Calculated properties

Within r2SCAN+rVV10 with HSE06 band edges, Ta (100) [Im-3m] on top of MgO (100) [Fm-3m] (remark: this method failed a lab check: a barrier's change between two metals on one substrate) is found to have an Ec − EF at the interface of 1.90 eV and an EF − Ev at the interface of 4.80 eV. P4/nmm ThOS(001) on I-4 ZnIn2Se4(001), fit 2 was studied in r2SCAN+rVV10 with HSE06 band edges, where its valence band step from ZnIn2Se4 to ThOS equals -0.671 eV and its conduction band step from ZnIn2Se4 to ThOS equals -0.639 eV. Ir (100) [Fm-3m] on top of KNbO3 (100) [Amm2], coincidence cell 2 was studied in r2SCAN+rVV10 with HSE06 band edges (remark: this method failed a lab check: a barrier's change between two metals on one substrate), where its Ec − EF at the interface equals 0.324 eV and its EF − Ev at the interface equals 2.97 eV. Within r2SCAN+rVV10, HgCdTe2 (001) [P-4m2] [zincblende (100)] covered by BaHfN2 (001) [P4/nmm] is found to have an ideal work of separation of 0.598 J/m^2, a minimum interfacial distance of 2.12 Å and an interface dipole of -1.59 eV.